Calculated properties

* HoCrO3 (Pnma): r²SCAN+U average phonon frequency of the Ho atoms 136 1/cm, average phonon frequency of the Cr atoms 332 1/cm, average phonon frequency of the O atoms 455 1/cm